DFT results

1. Au (Fm-3m), (001) surface, 4.1 Å film: LDA (VWN) (remark: doubtful: it includes the strain energy of another functional's geometry) specific surface energy 1.44 J m⁻² [expt.: Au (fcc, Fm-3m): mean surface energy = 1.4 J/m² (solid surface tension)]